* Hf2S (P-3m1): r2SCAN volume 19.3 A^3/atom
* Nb3P4S3 (Im-3m, cubic): r2SCAN ρ 5.02 g cm⁻³, formation energy with respect to competing phases 204 meV atom⁻¹, cohesive energy (E_coh) 4.87 eV/atom, density of states at the Fermi energy 0.86 per eV per atom
* Os3Pd/Os(0001), 150 °C, 100 Pa: PBE lowest ΔE for place exchange with the second layer 1.20 eV, activation barrier for the O + H reaction 1.72 eV, energy barrier for the OH + H reaction 0.96 eV, log10 of the cleaning time in s 6.64
* BeTe2Zn (Pmn21, orthorhombic): HSE06 calculated direct band gap 2.62 eV, ρ 5.37 g cm⁻³